Computed values

ScVO4 [P2/c], neutral O monovacancy (v_O), O-rich regime / r2SCAN / defect formation enthalpy ΔH_f: 3.33 eV